Calculated properties

crystal & space group & case & theory & remark & work function [eV] \\
\hline
tantalum aluminum oxide Ta2AlO6 & P42/mnm & (100) slab, 7.0 Å film & r2SCAN+rVV10 & - & 4.05 \\
strontium manganese silicide SrMnSi & P4/nmm & (100) slab, 5.9 Å film & DFT (r2SCAN) & doubtful & 2.88 \\
BaCuSi & P213 & (001) surface, 13.1 Å film & DFT-PBEsol & - & 3.03 \\
Cu4Zn3Al2 intermetallic & P-3m1 & (10-10) slab, 3.6 Å film & DFT (r2SCAN) & - & 4.00 \\